{"compound": "amorphous InGaZnO4 of low density (5.24 g/cm³)", "system": "O atom (bonded to 1 Ga and 3 Zn; 3.37 Å from the defect) at interstitial H (charge -1; as a hydroxyl; nearest metals Zn at 2.7 Å, In at 2.8 Å, Ga at 2.8 Å, In at 3.0 Å and Zn at 3.1 Å)", "method": "LAK on r²SCAN geometries", "remark": "such values missed their lab check; a learned potential made the glass; metals trap two of the electrons, and in HSE06 such forms are almost never as stable as charge +1; includes a lasting rearrangement of the glass", "NQCC C_Q for ¹⁷O [MHz]": -2.43}